Simulation summary

LDA predicts that Hf2RhZn (P4/mmm) (remark: doubtful: it includes the strain energy of another functional's geometry) has an E_f of -0.53 eV/atom. r2SCAN+D4 gives ordered Bi2PSe1.5S0.5 (Cm) (remark: doubtful: it includes the strain energy of another functional's geometry) an E_f of -0.26 eV/atom. SevenNet-l3i5 (machine-learned potential) gives beta-Sn (+1% uniaxial strain along [100]) a lowest q = 0 optical phonon frequency ν_opt (minus sign if imaginary) of 42.99 cm⁻¹. PET-OMat-S (machine-learned potential) predicts that CaAuSb (P63mc) has an elastic stiffness coefficient c44 of 25.48 GPa, a ν_VRH of 0.276, a vL (polycrystal) of 3.134 km s⁻¹, a polycrystalline transverse sound velocity of 1.744 km s⁻¹ and a Debye temperature derived from elastic moduli of 196.6 K. PBEsol predicts that Na2PbI4 (Cmmm) (remark: without LO-TO splitting) has a highest optical phonon frequency at Γ of 156 cm⁻¹. PBE0 predicts that ordered In0.6Al0.4P0.6As0.4 (R3m) (at 1.5 GPa) (remark: without LO-TO splitting) has a highest optical phonon frequency at Γ of 453 cm⁻¹. r2SCAN predicts that InGa4AlNP5 (Cm) has an atomic volume of 19.4 A^3/atom. LDA gives HfPbSe3Te (P3m1) a N(E) within ~0.2 eV of EF of 0.277 states/eV per atom. PET-MAD-S 1.6 (machine-learned potential) predicts that Cs2Na2SeTe (P4mm) has an atomic volume of 36.7 A^3/atom. HSEsol gives VIr3 (P6_3/mmc) a theoretical energy band gap of 0.00 eV. HSE06 predicts that Hf6Nb2MoIn3 (Cmmm) has an atomic volume of 20.7 A^3/atom. r2SCAN gives Hg2Mg3ZnS4Se2 (Pm) an E_f of -1.02 eV/atom.